Simulation summary

## monoclinic O2Zr, pair made of an Y substitutional on Zr and an Al substitutional on Zr (Y_Zr–Al_Zr), charge -1, spin 1/2, about C1 symmetry, nucleus: Zr with 7 O at 2.08 to 2.22 Å, 3.2 Å from the atom with the most spin
DD-PBE0 on HSE06 geometries results
remark: this charge is never the stable one; the isotropic part lacks core polarization
axial hyperfine parameter b of ⁹¹Zr (defined by A∥ = a + 2b): 0.21 MHz